When Br substituting for Se in defect chalcopyrite HgGa2Se4 [I-4] (1 in 20) is calculated with r2SCAN meta-GGA, the substitution energy is 0.8 eV. We ran optB88-vdW on the (110) face of zinc-blende Si0.5Ge0.5 (H-passivated thin film, t = 11.8 Å) and found that its electron affinity is 3.5 eV. We ran DFT (PBE) on ordered Hf0.5Zr0.5SiO4 [I-4m2, no. 119] and found that its volume is 11 Å³/atom. We ran DFT (PBE) on AgAl [R-3m, no. 166] and found that its density of states within about 0.2 eV of the Fermi level is 0.293 states/eV per atom. We ran DFT (PBE) on the (111) face of Ge-I (H-passivated thin film, t = 10.0 Å) and found that its electron affinity is 4.2 eV. When an iodine dopant on a sulfur site (next to 3 Cu and 1 Ga) in CuGaS2 [Cm, no. 8] (biaxial ε∥ = -1% on (10-10), doping level 1/16) is calculated with DFT (PBE), the density of states within about 0.4 eV of the Fermi level is 0.156 states/eV per atom. When a (010) film of CoFe (t_film ≈ 12 Å, surface ∥ parent {110}_cubic, outermost Fe → Mo) is calculated with DFT (PBEsol), the work function is 4.7 eV. We ran HSE06 hybrid DFT on a sheet of Mo2WTe6 and found that its electron affinity is 3.5 eV. When the (11-20) face of PbHCl [P63/mmc, no. 194] (thickness t = 5.9 Å) is calculated with PET-MAD-S 1.6 (machine-learned potential), the surface energy is 0.3 J/m2. We ran DFT (PBEsol) on the (111) face of NiAg3 [Pm-3m, no. 221] (thickness t = 9.0 Å) and found that its mean distance to the nearest neighbour is 2.698 Å, its distance between the film's outermost nuclei is 6.832 Å and its shortest distance between two atoms is 2.648 Å. We ran PET-OMAD-S (machine-learned potential) on a neutral selenium vacancy defect (5-fold site) in Nb2Se3 [P-1, no. 2] (Se-rich limit, 30-atom supercell) and found that its defect formation energy is 3.4 eV. We ran r2SCAN+rVV10 on Zr2Ti3N5 [R-3m] and found that its density of states within about 0.4 eV of the Fermi level is 0.377 states/eV per atom. When the (100) face of cassiterite (SnO2) (thickness t = 11.9 Å) is calculated with PET-OMAD-S (machine-learned potential), the surface energy is 1.3 J/m2. When a neutral C vacancy (site 1 of 4) in Sn3Si5C4Ge4 [P3m1] (48-atom cell, from the pure elements) is calculated with optB88-vdW (remark: doubtful: it includes the strain energy of another functional's geometry), the defect formation energy is -0.1 eV. When the (001) face of KSbO2 [C2/c, no. 15] (thickness t = 11.5 Å) is calculated with DFT (PBEsol), the surface energy is 0.3 J/m2. When the (11-20) face of K4ZnPAs [R3m, no. 160] (thickness t = 5.6 Å) is calculated with DFT (PBEsol), the theoretical smallest direct gap is 0.602 eV.